Calculated properties

Compound, Symmetry, System, Theory, Average volume per atom [Å3/atom]
S6SnTiZr, "Cm, No. 8", -1.6% isotropic strain within the (001) plane, r2SCAN+D3(BJ), 21.4
AlN2Sc, "P3m1, No. 156", -0.8% isotropic strain within the (0001) plane, MS0, 12.4